Calculated properties

rhombohedral germanium monosulfide [R3m, No. 160], carbon replacing germanium, under -3% of biaxial strain in the (0001) plane, 1 in 16 by PBE -> lattice parameter along the a axis 3.684 Å, lattice parameter c 10.73 Å, avg. dopant–NN distance (3 neighbors) 1.745 Å, volume change per atom 1.039 %
FeB-type TiSi [Pnma] by LDA -> volume 14.1 A^3/atom